Calculated properties

Crystal  Space group  System  Functional  Remark  Result
α-cristobalite SiO2(101) with a single-silanol density of 4.9 × 10^14 cm⁻²  -  etch step (*O)3SiF + HF(g) + NH3(g) → (*O)2SiF2 + *OH + NH3(g) (HF breaking the Si-O back bond, with NH3 as the proton's relay), in-plane supercell area: 1.63 nm2  transition-state theory on r2SCAN+rVV10  this method missed its lab check on barriers; the products lie above the transition state  lg(k/s⁻¹) at 25 °C, reactant already adsorbed -5.9; lg(k/s⁻¹) at 250 °C, reactant already adsorbed 2.1; lg(k/s⁻¹) at 600 °C, reactant already adsorbed 6.3
the reaction SiHCl3* → SiHCl2* + Cl* on Ni/Si-terminated NiSi(111) precovered with 1.9 dmap per nm²  -  1.54 nm² cell, dmap: 1-dimethylamino-2-propoxide  RPBE//rev-vdW-DF2  the layer has a lower arrangement that the search missed; any barrier to entering the layer is left out; the saddle is mainly another motion than the bond's breaking  saddle-point energy with respect to the gaseous reactant 1.37 eV
the reaction cyclo[C(CH2CH3)(SiH)CHCHCHCH]* → cyclo[C(CH2CH3)(Si)CHCHCHCH]* + H* on Co/Si-terminated CoSi2(110)  -  -  harmonic transition-state theory on rev-vdW-DF2  this method missed its lab check on barriers  lg(k_fwd/s⁻¹) at 200 °C 9.1; lg(k_fwd/s⁻¹) at 300 °C 10.2; lg(k_fwd/s⁻¹) at 400 °C 10.9; log10 of the reverse rate constant in s⁻¹ at 300 °C, per site at unit coverages 8.0
amorphous In-Ga-Zn oxide (In:Ga:Zn = 1:3:2)  -  O atom (of a hydroxyl; neighbours In at 2.09 Å (which has 5 O), In at 2.16 Å (6 O); H at 0.986 Å; 0.99 Å from the defect) at interstitial H (charge +1; as a hydroxyl; nearest metals Ga at 2.4 Å, In at 2.5 Å, In at 2.5 Å, Zn at 2.7 Å and Ga at 2.9 Å)  LAK with a full core hole on r2SCAN geometries  such values missed their lab check; a learned potential made the glass  E_onset(with defect) − E_onset(without defect) for the same atom's O K-edge absorption 2.60 eV; O K-edge XAS centroid shift vs. the same atom in the defect-free structure 1.45 eV
the reaction PF* → F* + P* on Al-terminated NiAl(100)  -  -  r2SCAN+rVV10//rev-vdW-DF2  the same calculation in rev-vdW-DF2 missed its lab check; no saddle, as the path falls straight to the products  maximum energy along the proposed reaction path, relative to the adsorbed reactant 0.23 eV
C on Ga's site with added H near the interface of Si3N4 on the polar faces of GaN  -  0.5 Å into the GaN from its (0001) gallium-face interface with Si3N4 (interface 1)  HISS  one site in one model; not checked against measurements  ΔE_rxn for passivation at EF = (EC + EV)/2 of GaN (molecular H2 reservoir, negative = exothermic) -1.35 eV
an O vacancy with added 2 F near the interface of amorphous HfO2 on amorphous InGaZnO4  -  0.0 Å into the amorphous HfO2 from interface 1  TASK  one site in one model; a metastable level in HSE06; includes a wider rearrangement of the stack; involves a charge at which the stack's own anions bond to each other; the same calculation in HSE06 missed its lab check  +2/+1 CTL referenced to the VBM of amorphous InGaZnO4 1.11 eV
adsorbate-free α-Al2O3(1-102)  -  etch step Cl2(g) → Cl (on 1 Al) + Cl (on 1 O) (Cl2 breaking its Cl-Cl bond), lateral cell size: 1.22 nm²  HSE06-D3(BJ)//r2SCAN+rVV10  -  calculated HOMO–LUMO gap of the thin slab before the step, including surface states 5.74 eV; vacuum-aligned HOMO level of the starting slab -7.38 eV; E_LUMO − E_vac of the slab before reaction -1.64 eV; calculated band gap of the thin slab at the transition state, including surface states 3.41 eV; calculated E_gap (thin slab, incl. surface states, products adsorbed) 3.88 eV
MoO2Cl2* + H* → MoO2Cl* + HCl* on Si-terminated tetragonal MoSi2(112) at a precoverage of 7.3 H/nm²  -  periodic surface cell of 1.24 square nanometres  rev-vdW-DF2  this method missed its lab check on clean surfaces' barriers; the surface itself rearranges; the layer rearranges into a higher form than its reference, and a lower one may exist; an adsorbed state may be short-lived; it may split as it lands; the barrier may be far too high, as the path may not begin at the reactant's lowest pose  activation energy relative to the separately adsorbed reactants 2.91 eV
gaseous Si(nBu)F3  -  name: butyltrifluorosilane  binary-encounter-Bethe (BEB) theory on G0W0 levels//ωB97X-D3(BJ)  not checked against measurements  incident electron energy at maximum ionization cross section 88 eV
clean gold (111) surface  -  ordered monolayer of the thiol C11H22S (R-SH → RS* + ½ H2, R = undec-10-enyl), surface density 4.58 molecules per nm², 1 in each cell  BEEF-vdW on rev-vdW-DF2 geometries  this kind of calculation missed its lab check; without the metal adatoms that real thiolates bind; such changes were mostly too negative; without the herringbone reconstruction  work-function modification Δϕ due to the coating -1.02 eV
*C2H5 → *CH3CH + *H over Rh(100)  -  -  harmonic transition-state theory on r2SCAN+rVV10//rev-vdW-DF2  the same calculation in rev-vdW-DF2 missed its lab check on barriers  lg(k_fwd/s⁻¹) at 200 °C 11.2; lg(k_fwd/s⁻¹) at 300 °C 11.5; lg(k_fwd/s⁻¹) at 400 °C 11.8; log10 of the reverse rate constant in s⁻¹ at 300 °C, per site at unit coverages 6.6
monoclinic InGaZnO4  P2/m  N_O–v_Zn pair, ordered-cation cell, O site, neighbours 2 Ga + 2 Zn, d_avg = 2.03 Å, M = 0 μB (q = -1), M = 1 μB (q = -2), metastable at q = -1  hybrid DFT (HSE06)  one charge is never the lowest (negative U); a lower electronic state was found  trap level Et − Ev (2-/-) 0.76 eV; trap depth Ec − Et (2-/-) 2.26 eV
a free-standing (10-10) film of 6 cation layers cut from wurtzite (P63mc) GaN  -  2×1 cell, bare  r2SCAN+rVV10  not checked against measurements  surface energy (mean of both faces) 2.10 J/m^2; energy relative to bulk wurtzite (P63mc) 360.1 meV per cation; abs(E_vac(top face) − E_vac(bottom face)) 0.00 eV
trigonal Ni2Al3  P-3m1  W diffusing by the vacancy mechanism, substitutional on the Al site, paired with V_Al  optB86b-vdW on r2SCAN geometries  the same calculation in r2SCAN missed its lab check  activation energy of diffusion at a fixed vacancy concentration 0.85 eV
encounter complex of the gas-phase O transfer NiCl2 + N2O → NiOCl2 + N2  -  S = 1  ωB97X-D3(BJ)  -  interatomic distance R(N-O) for the bond cleaved during the reaction 1.20 Å; MBO(N–O) for the bond broken during the reaction 1.44; r(Ni–O) for the bond made in the reaction 2.19 Å; Mayer bond index of the Ni-O bond that the reaction creates 0.22
aqueous acid attack by H3O⁺ on cluster-modeled Sc2O3 (Sc(OH)F(H2O)-OSc(OH)2(H2O)) with hydrolytic Sc-O bond rupture  -  reactants plus 3 explicit H2O, etchant conc. 1 M, hydrolysis route  ωB97M-V/C-PCM//B3LYP-D4  this method missed its lab check; the metal has fewer neighbors than in many solids, so may react far more easily than its film; the metal may hold too few waters; ωB97M-V's barriers on metals are below measured ones; forms with a further bridge, which can be much lower, were left out  activation free energy at 25 °C (largest rise from the reactants or any earlier minimum) 47.3 kJ mol⁻¹; log10 of the Eyring rate constant per bond (s⁻¹) at 25 °C and 1 M etchant 4.5
rutile GeO2  -  oxygen monovacancy (V_O), charge state 0, 1×10²⁰ defects per cm³  r2SCAN + T-matrix and Boltzmann transport  this method missed its lab check; a lower structure may have been missed; this charge state may not be the stable one  average rate of phonon scattering by defects at 1.5 THz 1.4 ns⁻¹; average rate of phonon scattering by defects at 2 THz 6.1 ns⁻¹; average rate of phonon scattering by defects at 3 THz 140 ns⁻¹; average rate of phonon scattering by defects at 4 THz 92 ns⁻¹; average rate of phonon scattering by defects at 6 THz 65 ns⁻¹; average rate of phonon scattering by defects at 8 THz 59 ns⁻¹
diamond cubic Si  Fd-3m  Se on Si's site next to Te on Si's site, charge +1, spin 1/2, about C3v symmetry, nucleus: Si with 4 Si at 2.34 to 2.36 Å, 5.79 Å from the atom with the most spin, mean of 3 alike  hybrid DFT (HSE06)  probably depends on the cell's size; sensitive to the k-mesh; the isotropic part lacks core polarization  ²⁹Si Fermi contact term -15.4 MHz; anisotropic ²⁹Si hyperfine constant b (A∥ = a + 2b) -0.40 MHz
reaction Co(iPr-dad)2* → Co(CH3CH(CH3)NCHCNCH(CH3)CH3)(iPr-dad)* + H* on Co/Si-terminated CoSi(100) precovered with 0.6 iPr-dad per nm²  -  1.56 nm² cell, iPr-dad: 1,4-diisopropyl-1,4-diazabutadiene  harmonic transition-state theory on rev-vdW-DF2  this method missed its lab check on clean surfaces' barriers; may be too fast, as any rise to the separated fragments isn't counted  lg(k_fwd/s⁻¹) at 200 °C 8.6; lg(k_fwd/s⁻¹) at 300 °C 9.4; lg(k_fwd/s⁻¹) at 400 °C 10.0
polar orthorhombic HfO2 (No. 29) with 1.56% of the anions replaced by C and 1.56% of the O sites vacant to balance charge  -  stress-free Hf32CO62 cell, monodomain, 1 = long axis, 3 = polarization direction with fluorite as the nonpolar reference  DFT (LDA)  not checked against measurements  C44 88 GPa; C55 90 GPa; C66 125 GPa
Hf(NMe2)4 adsorbed on Ge(100)-(2×1), with one SH and one H on each dimer, and every SH on the same side of the row  -  coverage 0.78 per nm², reacted: HfC8H25N4 (with H from the surface, on S)  ωB97M-V//r2SCAN+rVV10  not checked against measurements; other products may be lower  adsorption energy of the reacted state relative to the gas-phase molecule (negative if exothermic) -1.39 eV
tetragonal Al3Nb  I4/mmm  O_i–v_Al pair, Al vacancy at Wyckoff 2b, D0_22 structure  DFT (PBEsol)  not checked against measurements  formation energy relative to the most stable O site in the extreme Al-rich limit, where a native defect has zero formation energy 3.86 eV; formation energy relative to the most stable O site in the extreme Nb-rich limit, where a native defect has zero formation energy 1.00 eV; E_f − E_f,min for O sites at mid-range chemical potentials 1.82 eV
Ge vacancy defect near the (001) Ge/GeO2 interface  -  0.9 Å into the Ge from interface 1, at a site bonded to 2 Ge + 2 O  hybrid DFT (HSE06)  one site in one model; the defect moves or rebonds away from this site  M_tot (spin) for charge state 0 0.00 Bohr magnetons; shortest O-Ge distance across the vacancy in charge state 0 1.77 Å
amorphous indium gallium zinc oxide with an atomic ratio of In:Ga:Zn = 2:3:1  -  O atom (neighbours Ga at 1.84 Å (which has 4 O), Ga at 1.89 Å (5 O), Zn at 1.94 Å (4 O)), melt-quench model no. 3, without defects, 1 eV smearing, energy calibration from the experimental ZnO peak position  r2SCAN with half a core hole  such values missed their lab check; a learned potential made the glass  leading-edge position of the O K-edge XAS at σ_abs = 0.25 Mb 533.01 eV; spectral centroid Ec of the oxygen K-edge absorption in the range 528 to 548 eV 539.25 eV; O K-edge XANES peak energy (peak 1 of 3) 535.7 eV; energy of the 2nd of 3 peaks in the O K-edge XANES 540.4 eV; oxygen K-edge NEXAFS peak position (3rd peak out of 3) 546.2 eV
reaction N2H4* → 2 NH2* on Ru(0001) precovered with 1.9 (MeCp) per nm²  -  periodic surface cell of 1.59 square nanometres  rev-vdW-DF2  not checked against measurements  reaction energy relative to isolated adsorbed species, without coadsorbate interactions -1.89 eV
zinc and hafnium co-doped GaN, hexagonal BN-like polymorph with planarity enforced, 16.7% and 16.7% of cation sites respectively  -  εxx = εyy = +2% referred to the wurtzite phase's (0001) plane, one SQS realization, Ga32Zn8Hf8N48  DFT (PBEsol)  not checked against measurements  relative energy (wurtzite film = 0) 268.2 meV per formula unit
C  Fd-3m  Ti on C's site, charge +1, spin 1/2, about C1 symmetry, nucleus: C with 4 C at 1.52 to 1.55 Å, 3.86 Å from the atom with the most spin, the higher in isotropic coupling's size of 2 such  DD-PBE0 on HSE06 geometries  -  ¹³C Fermi contact term a 13.8 MHz; b(¹³C) (where A∥ = a + 2b) 4.37 MHz; spin-up minus spin-down electron count in the atom's Voronoi cell 0.030 electrons
amorphous In-Ga-Zn oxide (In:Ga:Zn = 5:1:6)  -  In atom (bonded to 5 O; 3.82 Å from the defect) at an O vacancy with one H 2.5 Å away (charge -1; as H on metal; the missing O was bonded to 2 In and 2 Zn; the metals nearest to the vacant site are In at 1.6 Å, In at 1.9 Å, In at 2.5 Å, Zn at 2.5 Å and Zn at 2.8 Å)  LAK on r2SCAN geometries  such values missed their lab check, which had only other elements; a learned potential made the glass; it may ionize in a larger cell; metals trap two of the electrons, and in HSE06 such forms are almost never as stable as charge +1; includes a lasting rearrangement of the glass  quadrupole coupling constant C_Q of ¹¹⁵In 230 MHz
fluorinated β-Ga2O3 (010) surface with an F coverage of 11.6 nm⁻²  -  ligand transfer F* + SiCl(CH3)3 → Cl* + SiF(CH3)3, which hands Cl to a top Ga atom (originally bonded to 3 F and 2 O), in-plane supercell area: 1.37 nm2  HSE06-D3(BJ)//r2SCAN+rVV10  not checked against measurements; the surface is metastable, as it has a lower form  adsorption energy E_ads prior to reaction, with negative values for exothermic adsorption -0.99 eV; E_rxn, isolated reactants to isolated products -0.83 eV; energy of reaction from the isolated reactants to the adsorbed products, without desorption -1.67 eV; energy of the desorbed gaseous product relative to its adsorbed state 0.84 eV
interstitial Cl in amorphous In-Ga oxide (In:Ga = 1:5)  -  at a site where it rests at charge -1 as a chloride ion, with Cl bonded to In at 2.57 Å, In at 2.94 Å, Fermi level at the conduction band minimum, against ½Cl2  HISS  a learned potential made the glass; not checked against measurements; one site in one model; includes a lasting rearrangement of the glass  E_f (q = -1) -1.79 eV
amorphous indium gallium zinc oxide with an atomic ratio of In:Ga:Zn = 5:1:3  -  In atom (bonded to 5 O; 3.90 Å from the defect) at an O vacancy holding two H (charge +2; as one H on metal and a hydroxyl; the missing O was bonded to 2 In, 1 Ga and 1 Zn; nearest metals In at 2.2 Å, Zn at 2.2 Å, In at 2.3 Å, Ga at 2.3 Å and In at 3.4 Å)  DFT (r2SCAN)  not checked against measurements; a learned potential made the glass; without the cell's charged background, about 0.2 eV higher per unit of positive charge; with the core hole its sign may differ  In 1s XPS binding energy shift (initial-state approximation) referenced to the mean of all In sites in the defect-free film 0.33 eV; change in the atom's initial-state In 1s binding energy on introducing the defect 0.10 eV